First-principles data

Crystal & Space group & System & Functional & Remark & Result \\
\hline
gas-phase reaction Zr(iPr)Cl3 → ZrHCl3 + propene & - & - & ωB97M(2)//PBE0-D3(BJ) & not checked against measurements; the saddle lies below the separated products & one-step activation enthalpy at 298 K 118.6 kJ mol⁻¹ \\
Ir(111), with a quarter layer of O in fcc hollows (2×2) & - & B atom (bonded to 3 Cl, and to O of the surface) of intact adsorbed BCl3, coverage 0.98 per nm² & PBEsol ΔSCF on r2SCAN+rVV10 geometries & its lab check passed, but had no case like this; partly dissociated, with a bond stretched by over 18%; a bond of the surface opens & B 1s binding energy (referenced to the Fermi level, calibrated to one measured line) 191.22 eV \\
zinc-blende SiGe & F-43m & interstitial Zn, an ordered alloy, net spin 1 μB at charge +1 and 0 μB at charge 0 & DD-r2SCAN & - & donor level (1+/0) above Ev 0.48 eV; donor level (1+/0) below Ec 0.62 eV \\
elementary step SiHI3* + * → SiI3* + H* on tetragonal WSi2(112) with Si termination & - & - & rev-vdW-DF2 & not checked against measurements; a pose with a barely broken bond is lower & ΔrE for separately adsorbed species -1.44 eV \\
CH2CHCH(a) → CHCHCH(a) + H(a) on IrAl(110)-Al/Ir & - & - & harmonic transition-state theory on RPBE//rev-vdW-DF2 & - & base-10 logarithm of the forward reaction rate constant in s⁻¹ at 200 °C 10.3; base-10 logarithm of the forward reaction rate constant in s⁻¹ at 300 °C 10.9; base-10 logarithm of the forward reaction rate constant in s⁻¹ at 400 °C 11.2; log10 kb (s⁻¹ per site, unit coverages) at 300 °C 5.5 \\
methylated a-SiO2 slab modeling SiOCH, bearing 2.8 Si-CH3 groups and 1.4 OH groups per nm² & - & MoO2Cl2 adsorbed on a full inhibitor layer of bis(dimethylamino)dimethylsilane (bound by SiMe2(NMe2)2 + H* → SiC4H12N* + C2H7N; 0.7 per nm²), 1.45 nm² supercell & rev-vdW-DF2//r2SCAN+rVV10 & not checked against measurements; one patch of a glass that a learned potential made; the slab may have a lower form & energy of molecular adsorption, with negative values meaning bound -0.43 eV \\
wurtzite GaN & P63mc & Ta on Ga's site, charge +2 & r2SCAN meta-GGA & - & shortest Ta–N distance around Ta (×4) 1.95 Å; harmonic tantalum–nitrogen stretch constant for the 4 closest nitrogen atoms 19.0 eV/Å² \\
OH-terminated amorphous Al2O3 (7.2 OH nm⁻²) & - & reaction C4H12NSi* + H2O → C4H13NOSi + H* at a full inhibitor layer of bis(dimethylamino)dimethylsilane (bound by SiMe2(NMe2)2 + H* → SiC4H12N* + C2H7N; 1.8 per nm²), supercell area 1.11 nm², p_gas = 10 Pa & transition-state theory on ωB97M-V//r2SCAN+rVV10 & r2SCAN+rVV10 missed its lab check on layers' densities and losses; a higher saddle may lie on the way; one patch of a glass that a learned potential made; the slab has a lower form; with estimated vibrations & base-10 logarithm of the per-site net rate in s⁻¹ at 150 °C, assuming no competing reactions -13.3; base-10 logarithm of the per-site net rate in s⁻¹ at 250 °C, assuming no competing reactions -10.7; base-10 logarithm of the per-site net rate in s⁻¹ at 350 °C, assuming no competing reactions -8.8; base-10 logarithm of the per-site net rate in s⁻¹ at 450 °C, assuming no competing reactions -7.5 \\
the product complex of the gas-phase ligand exchange Si(OCH3)4 + Al(CH3)3 → Si(CH3)(OCH3)3 + Al(CH3O)(CH3)2 & - & singlet & r2SCAN-D4//ωB97X-D3(BJ) & not checked against measurements & enthalpy at 298 K with respect to the infinitely separated reactants -122.5 kJ mol⁻¹ \\
Ge-Si bond breaking by acid hydrolysis (H3O⁺, aqueous) in the Ge(SiH3)(OH)2-SiH3 cluster model of SiGe & - & 3 extra explicit H2O, [etchant] = 1 M, direct route, no adduct & LC-ωPBE-D3(BJ)/SMD//B3LYP-D4 & this method missed its lab check; probably too high, as the hydronium must stay beside the bond; ωB97M-V's barriers for Ge and SiGe are far above those from measured etch rates & Δ‡G at 25 °C (greatest increase from the reactants or any preceding local minimum) 205.5 kJ mol⁻¹; log₁₀(k_TST/s⁻¹) per bond (25 °C, [etchant] = 1 M) -23.2 \\
the gas-phase dissociation Ru(EtCp)Et⁻ → Ru(EtCp)⁻ + C2H5 & - & - & ωB97M-V//ωB97X-D3(BJ) & not checked against measurements; a ground state's spin is unsure & dissociation energy D_0 3.16 eV \\
bare (110) face of tungsten & - & MoCl5 adsorbed on a full inhibitor layer of ethanol (bound by EtOH → C2H5O* + ½ H2; 6.7 per nm²), less one molecule per cell,, 1.48 nm² supercell & optB88-vdW//r2SCAN+rVV10 & not checked against measurements; it binds more strongly between the inhibitors; the adsorbed precursor is ionized, so this holds only at about one per cell; the reference layer relaxed to a lower form & energy of molecular adsorption, with negative values meaning bound -2.00 eV \\